Computed values

formula, case, functional, remark, infrared band strength per cell for out-of-plane polarisation [km/mol]
α-cristobalite SiO2(101) with 4.9 single silanols per nm², "band of the Si-O stretch of O bonded to Hf and Si (mixed with the Hf-O stretch of O bonded to Hf and Si; one mode per cell) at the reacting site before the step Hf-O-H* + SiH(NMe2)3 → Hf-O-SiH(NMe2)2* + HNMe2 (earlier: HfCl4 binds at O-H and loses Cl as HCl, then H2O replaces the grafted group's Cl with OH, releasing HCl (three times)), 1.6 nm² cell", GGA-PBEsol, not checked against measurements, 180
"H-saturated Si(100)-2×1 (two H per dimer, one on each Si)", "band of the bend of SiH bonded to three Si (6 modes per cell) at the reacting site before the step Si-H* + Hf(NEtMe)4 → Si-Hf(NEtMe)3* + HNEtMe, 1.2 nm² cell", GGA-PBEsol, not checked against measurements, 0.4